Simulation summary

formula	space group	case	theory	remark	result
GeSi$_8$C	R3m	fixed SnSi$_8$C cell	PET-MAD-S 1.6 (machine-learned potential)	-	elastic constant C44 54.31 GPa; Poisson's ratio (Hill average) 0.203; longitudinal speed of sound in a polycrystal 7.496 km/s; transverse speed of sound in a polycrystal 4.575 km/s; elastic Debye temperature 560.2 K
NiCu$_2$Sn$_4$ intermetallic	C2/m	-	DFT-HSE06	-	bulk modulus 86 GPa
Ce$_2$N$_2$Cl$_5$	Cmmm	at 1 GPa	DFT-HSE06	doubtful	density of states within about 0.2 eV of the Fermi level 0.696 states/eV per atom
TiPt$_2$S$_2$Se$_4$	Cm	-	DFT (LDA)	-	volume 19 Å³/atom
TaPt$_2$Al$_5$ intermetallic	I4/mmm	-	DFT-r2SCAN	-	elastic constant C33 183.0 GPa; elastic constant C44 90.78 GPa; Poisson's ratio (Hill average) 0.273; longitudinal speed of sound in a polycrystal 5.172 km/s; transverse speed of sound in a polycrystal 2.891 km/s; elastic Debye temperature 386.0 K
TlNaBi$_2$Ti$_4$O$_{12}$	Amm2	-	DFT-HSE06	-	formation energy -2.4 eV/atom
HgAsSb	P3m1	+2% equibiaxial strain in (0001), other strain components zero	SevenNet-0+D3(BJ) (machine-learned potential)	-	energy relative to the unstrained cell 5.946 meV/atom; mean in-plane stress, positive in tension 1.815 GPa
Zn$_3$Hg$_3$S$_4$Te$_2$	P3m1	-	Stillinger-Weber (force field)	-	lowest optical phonon at the zone centre (negative if imaginary) 24.90 cm⁻¹
In$_4$Te$_2$SeS	R3m	+2.25% equibiaxial strain in (0001), other strain components zero	r2SCAN+D3(BJ)	-	calculated smallest direct gap 0.405 eV
In3GaSn4	Cmmm	-	DFT-PBEsol	-	calculated band gap 0.0 eV
ordered Ge$_{0.875}$Si$_{0.125}$	P$\bar{4}$3m	-	MACE-MPA-0 (machine-learned potential)	-	volume 23 Å³/atom
strontium bismuth iodide (Sr$_2$BiI)	R$\bar{3}$m	-	MACE-MPA-0 (machine-learned potential)	without LO-TO splitting	highest zone-center phonon frequency 108 cm-1
YHfSb	P4/nmm	-	r2SCAN+rVV10	doubtful: it includes the strain energy of another functional's geometry	formation energy -0.9 eV/atom
LiCa$_5$Zn$_5$Sn intermetallic	Imm2	-	DFT-r2SCAN	-	formation energy -0.3 eV/atom
W$_3$Ta$_2$NbAl$_2$ intermetallic	Pm	-	DFT-HSE06	-	density of states within about 0.2 eV of the Fermi level 0.679 states/eV per atom
lead mercury selenide (PbHgSe$_2$)	Pnma	-	DFT-r2SCAN	-	energy relative to the P3m1 structure -1.72 meV/atom